DFT results

r2SCAN+rVV10 run on clean 4H-SiC (11-20), P atom (in PH2; bonded to 2 H, and to C of the surface) of reacted PH3 (split into PH2 (on C) and H (on Si)), at a coverage of 0.93/nm² (remark: other products may be lower) finished: P-H bond distance = 1.42 Å, d(P–C_surf) = 1.83 Å, height above the topmost non-hydrogen atom of the adsorbate-free surface = 1.2 Å